Na3Co2S2Cl3 (I4/mmm); r2SCAN+rVV10; average volume per atom: 19.4 Å3/atom
chalcopyrite ZnSiAs2 (I-42d); PBEsol; average volume per atom: 21.3 Å3/atom
ZrCo4P2 (P42/mnm), no spin; r2SCAN; average volume per atom: 11.7 Å3/atom
NaEuBO3 (#12); r2SCAN; average volume per atom: 12.1 Å3/atom
SrFeScO4 (#12); r2SCAN+U+rVV10; average volume per atom: 11.9 Å3/atom
Lu3O4I (#166); PBE; average volume per atom: 16.8 Å3/atom
VBr3 (vanadium tribromide) (#15); r2SCAN+U+rVV10; average volume per atom: 28.3 Å3/atom
Au2InAlSe4 (#23); r2SCAN+rVV10; average volume per atom: 25.2 Å3/atom
Cs2RbAg3Sb2 (#166); r2SCAN+rVV10; average volume per atom: 35.6 Å3/atom
NaFe2S3 (P21/m); r2SCAN; average volume per atom: 22.5 Å3/atom
Tl3SnCl5 (#12); r2SCAN+rVV10; average volume per atom: 28.6 Å3/atom
Bi2CoMnO6 (#146); r2SCAN+U; average volume per atom: 12.0 Å3/atom
Sr3Ca3P4 (#156); LAK; average volume per atom: 29.9 Å3/atom
Ba2Cu2ThSe5 (#12); r2SCAN; average volume per atom: 26.9 Å3/atom
KLiNi2O4 (P21/c); r2SCAN+U; average volume per atom: 10.0 Å3/atom
Rb2ScCl5 (#123); r2SCAN+rVV10; average volume per atom: 31.4 Å3/atom